Computed values

crystal	symmetry	theory	volume per atom [A^3/atom]
YGaGe	P-62m	DFT (PBEsol)	20.0